DFT results

We ran r2SCAN+rVV10 on GeO (space group No. 31) and found that its Ge a-axis RMS displacement at 298 K is 0.086 Å, its rms displacement of Ge along the b axis at 298 K is 0.110 Å, its u_rms,∥c(Ge, 298 K) is 0.101 Å, its O a-axis RMS displacement at 298 K is 0.083 Å, its rms displacement of O along the b axis at 298 K is 0.141 Å and its u_rms,∥c(O, 298 K) is 0.089 Å.
We ran r²SCAN on R-Nb2O5 and found that its Nb a-axis RMS displacement at 298 K is 0.061 Å, its rms displacement of Nb along the b axis at 298 K is 0.062 Å, its u_rms,∥c(Nb, 298 K) is 0.058 Å, its O a-axis RMS displacement at 298 K is 0.090 Å, its rms displacement of O along the b axis at 298 K is 0.102 Å and its u_rms,∥c(O, 298 K) is 0.088 Å.
We ran r²SCAN on Cd2OS (space group No. 36) and found that its Cd a-axis RMS displacement at 298 K is 0.119 Å, its rms displacement of Cd along the b axis at 298 K is 0.116 Å, its u_rms,∥c(Cd, 298 K) is 0.135 Å, its O a-axis RMS displacement at 298 K is 0.123 Å, its rms displacement of O along the b axis at 298 K is 0.107 Å and its u_rms,∥c(O, 298 K) is 0.120 Å.
We ran r2SCAN+rVV10 on GaSe2 (space group P1) and found that its Ga a-axis RMS displacement at 298 K is 0.114 Å, its rms displacement of Ga along the b axis at 298 K is 0.116 Å, its u_rms,∥c(Ga, 298 K) is 0.118 Å, its Se a-axis RMS displacement at 298 K is 0.120 Å, its rms displacement of Se along the b axis at 298 K is 0.121 Å and its u_rms,∥c(Se, 298 K) is 0.114 Å.
We ran r²SCAN on Sn3GeO5 (space group No. 4) and found that its O a-axis RMS displacement at 298 K is 0.109 Å, its rms displacement of O along the b axis at 298 K is 0.117 Å and its u_rms,∥c(O, 298 K) is 0.109 Å.
When RbCuMnTe2 (space group I-4m2) is calculated with r2SCAN+rVV10, the u_rms,∥c(Te, 298 K) is 0.120 Å and the u_rms,⊥c(Te, 298 K) is 0.119 Å.
We ran r2SCAN+rVV10 on Cd3Zn2TeSe4 (space group No. 44) and found that its Cd a-axis RMS displacement at 298 K is 0.150 Å, its rms displacement of Cd along the b axis at 298 K is 0.141 Å, its u_rms,∥c(Cd, 298 K) is 0.156 Å, its Zn a-axis RMS displacement at 298 K is 0.127 Å, its rms displacement of Zn along the b axis at 298 K is 0.125 Å and its u_rms,∥c(Zn, 298 K) is 0.126 Å.
We ran r²SCAN on Al4GeS7 (space group No. 31) and found that its S a-axis RMS displacement at 298 K is 0.125 Å, its rms displacement of S along the b axis at 298 K is 0.135 Å and its u_rms,∥c(S, 298 K) is 0.163 Å.
When TlSbO2 (space group No. 15) is calculated with r2SCAN+rVV10, the Tl a-axis RMS displacement at 298 K is 0.130 Å, the rms displacement of Tl along the b axis at 298 K is 0.135 Å, the u_rms,∥c(Tl, 298 K) is 0.134 Å, the Sb a-axis RMS displacement at 298 K is 0.114 Å, the rms displacement of Sb along the b axis at 298 K is 0.123 Å and the u_rms,∥c(Sb, 298 K) is 0.092 Å.
We ran r2SCAN+rVV10 on SrAg2SiSe3S (space group No. 1) and found that its Ag a-axis RMS displacement at 298 K is 0.168 Å, its rms displacement of Ag along the b axis at 298 K is 0.169 Å, its u_rms,∥c(Ag, 298 K) is 0.174 Å, its Sr a-axis RMS displacement at 298 K is 0.133 Å, its rms displacement of Sr along the b axis at 298 K is 0.126 Å and its u_rms,∥c(Sr, 298 K) is 0.125 Å.
We ran r²SCAN on CuCdGaS3 (space group No. 8) and found that its Ga a-axis RMS displacement at 298 K is 0.097 Å, its rms displacement of Ga along the b axis at 298 K is 0.099 Å, its u_rms,∥c(Ga, 298 K) is 0.100 Å, its S a-axis RMS displacement at 298 K is 0.098 Å, its rms displacement of S along the b axis at 298 K is 0.101 Å and its u_rms,∥c(S, 298 K) is 0.099 Å.
We ran r²SCAN on RuSi4P4 (space group P1) and found that its Ru a-axis RMS displacement at 298 K is 0.052 Å, its rms displacement of Ru along the b axis at 298 K is 0.054 Å, its u_rms,∥c(Ru, 298 K) is 0.051 Å, its Si a-axis RMS displacement at 298 K is 0.067 Å, its rms displacement of Si along the b axis at 298 K is 0.066 Å and its u_rms,∥c(Si, 298 K) is 0.067 Å.
When MgMn3Se4 (space group No. 31) is calculated with r2SCAN+rVV10, the Se a-axis RMS displacement at 298 K is 0.125 Å, the rms displacement of Se along the b axis at 298 K is 0.125 Å and the u_rms,∥c(Se, 298 K) is 0.126 Å.
We ran r²SCAN on PtSi3As2 (space group No. 1) and found that its As a-axis RMS displacement at 298 K is 0.069 Å, its rms displacement of As along the b axis at 298 K is 0.065 Å and its u_rms,∥c(As, 298 K) is 0.068 Å.
When TlVO2(SO4)·3H2O (space group P21) is calculated with r²SCAN, the Tl a-axis RMS displacement at 298 K is 0.140 Å, the rms displacement of Tl along the b axis at 298 K is 0.163 Å, the u_rms,∥c(Tl, 298 K) is 0.149 Å, the V a-axis RMS displacement at 298 K is 0.082 Å, the rms displacement of V along the b axis at 298 K is 0.106 Å and the u_rms,∥c(V, 298 K) is 0.110 Å.
We ran r2SCAN+rVV10 on Cd2Zn2Te3Se (space group No. 5) and found that its Te a-axis RMS displacement at 298 K is 0.119 Å, its rms displacement of Te along the b axis at 298 K is 0.116 Å, its u_rms,∥c(Te, 298 K) is 0.116 Å, its Se a-axis RMS displacement at 298 K is 0.110 Å, its rms displacement of Se along the b axis at 298 K is 0.115 Å and its u_rms,∥c(Se, 298 K) is 0.115 Å.
We ran r2SCAN+rVV10 on GeOSe (space group P21/c) and found that its Se a-axis RMS displacement at 298 K is 0.136 Å, its rms displacement of Se along the b axis at 298 K is 0.196 Å and its u_rms,∥c(Se, 298 K) is 0.105 Å.
When RbLiMoO4 (space group Cc) is calculated with r²SCAN, the Mo a-axis RMS displacement at 298 K is 0.113 Å, the rms displacement of Mo along the b axis at 298 K is 0.113 Å, the u_rms,∥c(Mo, 298 K) is 0.105 Å, the O a-axis RMS displacement at 298 K is 0.153 Å, the rms displacement of O along the b axis at 298 K is 0.167 Å and the u_rms,∥c(O, 298 K) is 0.157 Å.
We ran r²SCAN on AgScCr2O8 (space group I-4m2) and found that its u_rms,∥c(O, 298 K) is 0.110 Å and its u_rms,⊥c(O, 298 K) is 0.124 Å.
We ran r2SCAN+rVV10 on Ag2CdSiTe2Se2 (space group C2) and found that its Ag a-axis RMS displacement at 298 K is 0.208 Å, its rms displacement of Ag along the b axis at 298 K is 0.222 Å, its u_rms,∥c(Ag, 298 K) is 0.207 Å, its Cd a-axis RMS displacement at 298 K is 0.177 Å, its rms displacement of Cd along the b axis at 298 K is 0.154 Å and its u_rms,∥c(Cd, 298 K) is 0.155 Å.
When La2MnAgAs2O2 (space group P-4m2) is calculated with r²SCAN, the u_rms,∥c(As, 298 K) is 0.101 Å, the u_rms,⊥c(As, 298 K) is 0.102 Å, the u_rms,∥c(O, 298 K) is 0.102 Å and the u_rms,⊥c(O, 298 K) is 0.080 Å.
When GdWO4Cl (space group No. 12) is calculated with r²SCAN, the O a-axis RMS displacement at 298 K is 0.116 Å, the rms displacement of O along the b axis at 298 K is 0.136 Å, the u_rms,∥c(O, 298 K) is 0.119 Å, the Cl a-axis RMS displacement at 298 K is 0.098 Å, the rms displacement of Cl along the b axis at 298 K is 0.202 Å and the u_rms,∥c(Cl, 298 K) is 0.103 Å.
We ran r2SCAN+U on GdV(PO4)2 (space group C2) and found that its Gd a-axis RMS displacement at 298 K is 0.086 Å, its rms displacement of Gd along the b axis at 298 K is 0.081 Å, its u_rms,∥c(Gd, 298 K) is 0.064 Å, its V a-axis RMS displacement at 298 K is 0.068 Å, its rms displacement of V along the b axis at 298 K is 0.069 Å and its u_rms,∥c(V, 298 K) is 0.062 Å.
When SnV4O12 (space group No. 5) is calculated with r²SCAN, the O a-axis RMS displacement at 298 K is 0.138 Å, the rms displacement of O along the b axis at 298 K is 0.150 Å and the u_rms,∥c(O, 298 K) is 0.132 Å.